{"compound": "tetragonal Mo4 Rh5 W1", "space_group": "P4/mmm", "method": "r2SCAN", "nearest neighbours (Mo–Mo) [Å]": 2.73, "nearest neighbours (Rh–Rh) [Å]": 2.73, "nearest neighbours (W–W) [Å]": 2.73}
{"compound": "tetragonal Cl1 O1 Pu1", "space_group": "P4/nmm", "method": "r²SCAN+U", "nearest neighbours (Pu–O) [Å]": 2.35, "nearest neighbours (Pu–Cl) [Å]": 3.12}
{"compound": "orthorhombic La1 O12 Sr3 Ti4", "space_group": "Amm2", "method": "r²SCAN+U", "nearest neighbours (Ti–O) [Å]": 1.96, "nearest neighbours (La–O) [Å]": 2.54, "nearest neighbours (Sr–O) [Å]": 2.60}
{"compound": "triclinic C16H24O6", "space_group": "P-1", "method": "r²SCAN+rVV10", "nearest neighbours (H–O) [Å]": 1.01, "nearest neighbours (C–H) [Å]": 1.09, "nearest neighbours (C–O) [Å]": 1.24, "nearest neighbours (C–C) [Å]": 1.36}
{"compound": "monoclinic Fe1 Na2 O6 Ru1", "space_group": "P21/c", "method": "r²SCAN+U", "nearest neighbours (Ru–O) [Å]": 1.87, "nearest neighbours (Fe–O) [Å]": 1.99, "nearest neighbours (Na–O) [Å]": 2.31}
{"compound": "PrHoSe3", "space_group": "Cmcm", "method": "r²SCAN+rVV10", "nearest neighbours (Ho–Se) [Å]": 2.75, "nearest neighbours (Pr–Se) [Å]": 2.93}
{"compound": "orthorhombic Ca2 P1 Pd2 Pt6", "space_group": "Amm2", "method": "r2SCAN", "nearest neighbours (Pt–P) [Å]": 2.19, "nearest neighbours (Pd–P) [Å]": 2.25, "nearest neighbours (Pt–Pt) [Å]": 2.64, "nearest neighbours (Ca–Pt) [Å]": 3.01}
{"compound": "monoclinic As2 Mg1 O7 V1", "space_group": "P21/c", "method": "r²SCAN+U", "nearest neighbours (V–O) [Å]": 1.63, "nearest neighbours (As–O) [Å]": 1.68, "nearest neighbours (Mg–O) [Å]": 2.01}